When W3Ni2 [I4/mmm, tetragonal] is calculated with DFT-r2SCAN (remark: doubtful: it includes the strain energy of another functional's geometry), the enthalpy of formation is 0.05 eV/atom.
When a sheet of GaS (+1.5% biaxial strain in its plane) is calculated with DFT-PBE, the ionization potential is 6.15 eV.
We ran GFN1-xTB (tight binding) on Al3P2As [P3m1] and found that its average volume per atom is 21.5 Å³/atom.
We ran PET-OMat-S (machine-learned potential) on Ta3MoVC5 [R3m, rhombohedral] and found that its enthalpy of formation is -0.44 eV/atom.
We ran PET-OMat-S+D3(BJ) (machine-learned potential) on CuInCl4 [R-3m] and found that its enthalpy of formation is -0.89 eV/atom.
We ran DFT-PBEsol on PbSrTi2O6 [Fm-3m, cubic] and found that its average volume per atom is 12.0 Å³/atom.
When Ge4SSe3 [Pm] is calculated with rev-vdW-DF2 (remark: doubtful), the lattice parameter a is 4.410 angstrom and the unit-cell parameter b is 3.812 angstrom.
When Ba2PbTiO6 [P4/mmm] is calculated with MACE-MPA-0 (machine-learned potential) (remark: without LO-TO splitting), the highest Γ-point phonon frequency is 643 cm-1.
As measured, Mg2GeO4 (spinel, Fd-3m) has an optical gap of 5.1 eV (film, spectroscopic ellipsometry). We ran HSE06@PBE on magnesium orthogermanate [P-3m1, trigonal] (+1% (0001) biaxial strain) and found that its calculated direct gap E_g,dir is 5.079 eV.
We ran PBE+D3(BJ) on LiC [Immm] (+4.5% biaxial strain in the (001) plane) and found that its softest optical mode frequency at q = 0 (negative if unstable) is 290.7 cm-1.
When AgCu2Al [P3m1, trigonal] is calculated with PET-MAD-S 1.6 (machine-learned potential), the Hill shear modulus is 28.16 GPa, the Young's modulus (Voigt–Reuss–Hill average) is 78.36 GPa, the stiffness matrix element C11 is 212.1 GPa, the stiffness matrix element C12 is 84.72 GPa, the stiffness matrix element C13 is 73.47 GPa and the stiffness matrix element C33 is 195.8 GPa.
We ran DFT-PBEsol on Si4Ge3Sn [P3m1] and found that its lattice parameter a is 3.980 angstrom, its lattice parameter c is 13.15 angstrom, its density ρ is 4.132 g cm⁻³ and its mean nearest-neighbour distance is 2.416 angstrom.
When K2ZnH2Br2 [P4/mmm, tetragonal] is calculated with rSCAN, the calculated band gap is 1.27 eV.
We ran MACE-MPA-0+D3(BJ) (machine-learned potential) on GeSi3O8 [P2/m] and found that its bulk modulus B is 275 GPa.
When MgMnO2 [Cm, monoclinic] is calculated with DFT-PBE (remark: not the ground state), the softest optical mode frequency at q = 0 (negative if unstable) is 128.3 cm-1.
When anatase hafnium(IV) oxide is calculated with DFT-r2SCAN (remark: doubtful), the E − E_fluorite is -53.95 meV/atom.